DFT results

In7P2AsSb4 (R3m); DFT-PBEsol (remark: without LO-TO splitting); highest zone-center phonon 297 cm⁻¹
CdInCsBr6 (P312); mBEEF (remark: doubtful); hole mass (harmonic mean over directions) 3.481 m_e
GeSi9 (R3m); DFT-PBEsol; formation energy 0.01 eV per atom
Pb2Ge7Si (Imm2); DFT-r2SCAN; density of states within about 0.4 eV of the Fermi level 0.069 states/eV per atom; highest zone-centre vibration of the computed cell 343.3 cm⁻¹
Rb2AuCuSe2 (C2/m), +2% uniaxial strain along [001], other dimensions held; DFT-HSE06; calculated smallest direct gap 2.457 eV
MoNb2TaP4 (P3m1), at the lattice parameters of TaW2MoP4; DFT-HSE06; density of states within about 0.2 eV of the Fermi level 0.248 states/eV per atom
Bi2O2Se (I4/mmm), external pressure of 7.5 GPa; PBE0; calculated smallest direct gap 2.952 eV
PdCs2ClBr3 (Amm2); SevenNet-0 (machine-learned potential); bulk modulus 8 GPa
CsNaPdH2 (I4mm); DFT-r2SCAN; volume 22.6 Å³ per atom
wurtzite InSb (P6_3mc), uniaxial strain ∥ [0001]: +1.5%; DFT-r2SCAN; mean transverse strain -0.266 %
PbPt2Zr2Si (R3m); DFT-r2SCAN; electron effective mass 0.97 electron masses
OsTlCl6 (R-3m); AM05; magnetic moment 0.00 μB per atom